Computed values

With WC, we obtain for Al₃PtTiTa (space group P6₃mc) (remark: doubtful: it includes the strain energy of another functional's geometry) an energy of mixing from Ta2PtAl3 and Ti2PtAl3 in the P63/mmc structure of 13.53 meV/atom.